First-principles data

Within r²SCAN, dravite tourmaline NaMg3Al6Si6O31B3H4 is found to have a mean O Bader volume of 14.7 Å3.